Ga2O3 in the amorphous state, Ga atom (with a share of the trapped electrons; neighbours O at 1.95, 1.97, 1.99 and 2.04 Å; nearest metal Ga at 2.44 Å; 2.59 Å from the defect) at interstitial H (charge -1; as a hydroxyl; nearest metals Ga at 2.4 Å, Ga at 2.6 Å, Ga at 3.0 Å, Ga at 3.4 Å and Ga at 3.4 Å) by LAK ΔSCF on r²SCAN geometries (remark: not checked against measurements; a learned potential made the glass; metals trap two of the electrons; includes a lasting rearrangement of the glass; without the cell's charged background, about 0.2 eV higher per unit of positive charge) => XPS chemical shift ΔEb of the Ga 2p level relative to its mean in the defect-free film -0.30 eV